crystal; space group; case; method; result
KMgCl3; Pm-3m; -; r2SCAN+rVV10; volume 24.1 Å³/atom
elpasolite YNaRb2F6; Fm-3m, #225; -; r2SCAN; formation energy -3.58 eV/atom
(110)-oriented HgNi2Tm6 surface; Immm, #71; non-spin-polarized; r2SCAN; surface energy 1.13 J/m2
Fe3Mn5; Cmmm, #65; -; r2SCAN; bulk modulus 120 GPa